DFT results

DFT-LDA predicts that rhombohedral BiV3Sb in R-3m ((0001) plane strained biaxially by +0.5%) has a density of states within about 0.2 eV of the Fermi energy of 1.094 states/eV per atom.